At the harmonic transition-state theory on RPBE//rev-vdW-DF2 level, the reaction CCHCH2CHCCHCHC* + O* → CCHCHCHCCHCHC* + OH* on Pt(111) shows a log10 of the forward rate constant in s⁻¹ (200 °C, per site at unit coverages) of -0.7, a log10 of the forward rate constant in s⁻¹ (300 °C, per site at unit coverages) of 1.8, a log10 of the forward rate constant in s⁻¹ (400 °C, per site at unit coverages) of 3.5 and a log10 of the backward rate constant in s⁻¹ (300 °C, per site at unit coverages) of 2.6.
According to rev-vdW-DF2, SiH3 on the (110) surface of molybdenum precovered with 6.2 iodine atoms per nm² (slab cell with a surface area of 1.12 nm²) (remark: an adsorbed state may be short-lived) has a shortest bond from adsorbate Si to surface Mo of 2.57 Å, a shortest bond from adsorbate H to surface Mo of 1.90 Å and a longest Si-H bond length within the adsorbate of 1.63 Å.
According to r2SCAN+rVV10, a single Pb atom adsorbed on clean orthorhombic NiSi(010) (Pnma axes, b shortest) (remark: the thin slab distorts; the surface is metastable, as it has a lower form) has a distance to the nearest Ni atom (at its lowest site) of 2.72 Å, a height above the clean surface's outermost atom (at its lowest site) of 1.60 Å, a Bader charge (at its lowest site) of 0.40 e and a magnitude of its Hirshfeld spin moment (at its lowest site) of 0.00 μB.
According to ωB97X-D3(BJ), the homogeneous gas reaction Ti(CH3)Cl3 + SiCl3 → Ti(CH3)Cl2 + SiCl4 (abstraction route) has a Ti-Cl distance (reacting bond in the first reactant) of 2.17 Å, a Ti-Cl Mayer bond order (reacting bond in the first reactant) of 1.15 and a Hirshfeld charge on the Ti in the first reactant of 0.45 e.
According to HISS, an O vacancy near the interface of orthorhombic HfO2(100) on amorphous Al2O3 (5.8 Å into the orthorhombic HfO2 from interface 2, at a site bonded to 3 Hf, Fermi level at the VBM of orthorhombic HfO2, against O2 molecules) (remark: one site in one model; not checked against measurements) has a formation energy (charge +2) of -2.07 eV, a formation energy (charge +1) of 2.22 eV, a formation energy (charge 0) of 7.01 eV, a formation energy (charge -1) of 13.22 eV and a formation energy (charge -2) of 19.35 eV.
According to rev-vdW-DF2//r2SCAN+rVV10, the reaction Al* + F* + Al(CH3)3(g) → Al(CH3)* + AlF(CH3)2(g) at a top Al atom (originally bonded to 3 F and 3 O) on F-terminated α-Al2O3(0001) (10.2 F/nm²) (restructured surface, 1.37 nm² supercell) (remark: not checked against measurements; a state may be metastable; the surface has many rebuilt forms, and lower ones may exist) has a reaction energy of the ligand's uptake of -0.26 eV.
According to PBEsol, a single O adatom on Rh(111) (remark: the same calculation in r2SCAN+rVV10 missed its lab check on barriers) has a hopping diffusion barrier in the easiest direction of 0.524 eV.
According to HSE06 ΔSCF on r2SCAN+rVV10 geometries, an O atom (bonded to 2 O, and to Zr of the surface) of intact adsorbed O3 on pristine monoclinic ZrO2(-111) (at a coverage of 0.75/nm²) (remark: its lab check passed, but had no case like this; less sure, as electrons probably drifted into a level that the hole pulls down) has a core-level O 1s binding energy (from the vacuum level of the adsorbate-free surface, calibrated to one measured line) of 540.21 eV and a core-level O 1s binding-energy shift (relative to the substrate's own line) of 5.03 eV.
At the PBEsol on r2SCAN+rVV10 geometries level, a shorted capacitor of wurtzite Al0.67Sc0.33N (0001) on Pt(111) and under Hf-ended HfN(111) (8 cation planes thick, ordered alloy with zigzag chains of the rarer cation, fcc Pt and rock-salt HfN strained to fit the film, abrupt single-domain model, polarized toward the top interface) (remark: not checked against measurements; a band edge may be pinned at the Fermi level) shows an out-of-plane electric field in the film (negative if it opposes the polarization) of -6.9 MV/cm.
According to r2SCAN ΔSCF on r2SCAN+rVV10 geometries, a Br atom (bonded to 2 Hf of the surface) of reacted Br2 (split into Br (on Hf) and Br (on O)) on pristine monoclinic HfO2(-111) (at a coverage of 0.76/nm²) (remark: its lab check passed, but had no case like this; other products may be lower) has a core-level Br 3d5/2 binding energy (from the vacuum level of the adsorbate-free surface, calibrated to one measured line) of 73.70 eV.
At the PBEsol on r2SCAN geometries level, yttrium interstitial in amorphous Cu50Zr50 (optimized from starting points in the largest free-volume pockets, avg. over sites) (remark: not checked against measurements; a learned potential made the glass; some hops end in hardly any well) shows a solution energy at the easiest hop's saddle (against bulk Y) of 2.40 eV.
According to optB86b-vdW, an anti-aligned CdI2 bilayer in the AbC AcB registry (stacking order: bottom → top, anions: uppercase) (remark: not checked against measurements) has a valence band maximum relative to the vacuum above of -6.353 eV and a conduction band minimum relative to the vacuum above of -4.115 eV.
According to r²SCAN, an extra Ti atom in amorphous Ru72B28 (relaxed from the largest voids, mean over sites) (remark: a learned potential made the glass) has a Bader charge of Ti (at the easiest hop's saddle) of 1.46 e, a Bader volume of Ti (at the easiest hop's saddle) of 8.7 Å³, a magnetic moment of Ti (at the easiest hop's saddle) of 0 μB and a distance from Ti to its nearest atom (at the easiest hop's saddle) of 2.32 Å.
At the HSE06 level, a Sc dopant on a Si site adjacent to a vanadium dopant on a Si site in 4H-SiC (4H polytype, charge -1, spin 1/2, on the quasi-cubic site of Si and the quasi-cubic site of Si, about C1 symmetry, nucleus: Si with 4 C at 1.83 to 1.91 Å, 3.09 Å from the atom with the most spin) (remark: the isotropic part lacks core polarization) shows an isotropic ²⁹Si hyperfine coupling a of -32.3 MHz and an axial ²⁹Si hyperfine coupling b (A∥ = a + 2b) of -1.71 MHz.
At the ωB97M-V/SMD//B3LYP-D4 level, Sc–O bond cleavage in Sc(OH)2(H2O)-OSc(OH)2(H2O) (a cluster model of Sc2O3) by H3PO4 in aqueous solution (plus 3 explicit H2O, etchant conc. 1 M, route beginning with attachment of the incoming group to the metal) (remark: this method missed its lab check; the metal has fewer neighbors than in many solids, so may react far more easily than its film; the metal may hold too few waters; ωB97M-V's barriers on metals are below measured ones; forms with a further bridge, which can be much lower, were left out) shows a Gibbs energy barrier at 25 °C (largest rise from the reactants or any minimum reached first, even off the path) of 47.1 kJ/mol and a log10 of the Eyring rate per bond in s⁻¹ (25 °C, 1 mol/L of etchant) of 4.5.
According to DD-r2SCAN, interstitial H in 2H-WSe2 (P63/mmc) (net spin 0 μB at charge +1 and 1 μB at charge 0) has a transition level above valence band (+1/0) of 1.17 eV and a transition level below conduction band (+1/0) of 0.28 eV.